With DFT-r2SCAN, we obtain for a N interstitial in RuO2 (P42/mnm, #136) (N takes a site of O and pushes that atom out, under 1 bar of N2, if no compound forms) (remark: not checked against measurements; run without spin, though r2SCAN would give the crystal moments) a log₁₀ ceq (dissolved N atoms per host atom, T = 100 °C) of -57.5, a log₁₀ ceq (dissolved N atoms per host atom, T = 400 °C) of -33.7 and a log₁₀ ceq (dissolved N atoms per host atom, T = 800 °C) of -22.6.
With RPBE on rescaled r²SCAN geometries, we obtain for N trapped at a vacancy in Au (Fm-3m) (vacancies in equilibrium, under 1 bar of N2, if no compound forms) (remark: not checked against measurements) a log₁₀ ceq (dissolved N atoms per host atom, T = 100 °C) of -60.5, a log₁₀ ceq (dissolved N atoms per host atom, T = 400 °C) of -35.0 and a log₁₀ ceq (dissolved N atoms per host atom, T = 800 °C) of -23.1.
With DFT-r2SCAN, we obtain for a N interstitial in NbC (Fm-3m, #225) (under 1 bar each of NH3 and H2, if no compound forms) (remark: not checked against measurements; the defect's cell may have distorted, which slightly raises its energy) a log₁₀ ceq (dissolved N atoms per host atom, T = 100 °C) of -56.3, a log₁₀ ceq (dissolved N atoms per host atom, T = 400 °C) of -30.1 and a log₁₀ ceq (dissolved N atoms per host atom, T = 800 °C) of -17.7.
With DFT-r2SCAN, we obtain for the N–vacancy complex in Os (P63/mmc, #194) (vacancies in equilibrium, under 1 bar each of NH3 and H2, if no compound forms) (remark: not checked against measurements) a log₁₀ ceq (dissolved N atoms per host atom, T = 100 °C) of -67.0, a log₁₀ ceq (dissolved N atoms per host atom, T = 400 °C) of -36.5 and a log₁₀ ceq (dissolved N atoms per host atom, T = 800 °C) of -22.1.
Calculations on a N interstitial in Mo2C (Pbcn, #60) (N takes a site of C and pushes that atom out, under 1 bar of N2, if no compound forms) with RPBE on rescaled r²SCAN geometries (remark: not checked against measurements; the lowest interstitial has a host atom off its site, which may take a high barrier to reach; in the undisturbed crystal it would dissolve less, bind to vacancies more strongly and perhaps move faster) yield a log₁₀ ceq (dissolved N atoms per host atom, T = 100 °C) of -19.6, a log₁₀ ceq (dissolved N atoms per host atom, T = 400 °C) of -12.9 and a log₁₀ ceq (dissolved N atoms per host atom, T = 800 °C) of -9.7.